Task: estimate the r2SCAN result for the (100) facet of TiMoGe2Si2 in C2, #5 (4.2 Å slab).
Answer: vacuum work function 4.64 eV

Task: estimate the PBEsol result for the (11-20) surface of 2H-SiC in P63mc (9.2 Å film, hydrogen-capped).
Answer: E_vac − E_CBM 2.40 eV

Q: What does revTPSS give for YSc4N5 in Immm, #71 (remark: doubtful: it includes the strain energy of another functional's geometry)?
A: The heat of formation is -1.93 eV/atom.

Task: estimate the LDA result for the (110) surface of Fe2PtPd in Pmmm (6.5 Å film).
Answer: vacuum work function 5.33 eV